DFT results

With LDA, we obtain for a gallium atom occupying a zinc lattice site (GaZn) in monoclinic AsHRb2Zn in P2_1/m (sublattice concentration 1/6) (remark: doubtful: it includes the strain energy of another functional's geometry) an energy of substitution of 0.41 eV.
Calculations on the (010) orthorhombic Au3Ca2Y surface in Cmmm (15.2 Å thick film) with r²SCAN yield a surface energy per unit area of 0.71 J/m^2.
Calculations on the (11-20) surface of MnIr3 in P-6m2 (4.0 Å film) with GGA-PBEsol yield a surface energy per unit area of 3.41 J/m^2.
Calculations on a zinc atom occupying a tin lattice site (ZnSn) in tetragonal BiPd9Sn2 in P4/mmm (sublattice concentration 1/4) with GGA-PBEsol yield an energy of substitution of 0.63 eV.
Calculations on the (001) surface of CaPbO3 in Pnma (5.7 Å film) with HSE yield a calculated minimum direct energy gap of 2.262 eV.
Calculations on Sn3CdS4 in Pm-3m with GGA-PBEsol yield a mean atomic volume of 22.6 Å³ per atom.
Calculations on an atomically thin sheet of rhombohedral uranyl difluoride in R-3m (thickness of 2 layers) with HSE06+D3(BJ) (remark: doubtful) yield an electron effective mass m* of 5.16 m_e.
With r²SCAN, we obtain for the (010) monoclinic ordered Cd0.25Hg0.25Zn0.5Te surface in Cm (6.6 Å thick film) an ionisation energy of 5.55 eV.
With r2SCAN+D3(BJ), we obtain for an indium atom occupying a cadmium lattice site (InCd) (4-fold site) in rhombohedral As3Cd4Na in R-3m (sublattice concentration 1/16) an energy of substitution of 0.34 eV.
With r2SCAN+D4, we obtain for orthorhombic ordered Cd0.6Zn0.4S0.8Te0.2 in Imm2 a calculated largest gap near EF of 0.843 eV and a calculated electronic gap between occupied and empty levels of 0.843 eV.
Calculations on a neutral zirconium antisite on the scandium site (ZrSc) in tetragonal Al5Sc2Zr in I4/mmm (32 atoms per supercell) with HSE yield a DOS within ~0.4 eV of EF of 0.361 states/eV per atom.
Calculations on orthorhombic As5Ga2In5P2 in Imm2 with HSE yield a calculated largest gap near EF of 0.877 eV and a calculated electronic gap between occupied and empty levels of 0.877 eV.